compound; symmetry; theory; average volume per atom [Å³/atom]
cubic Mo4AlSe8; F-43m; DFT-PBE; 20.9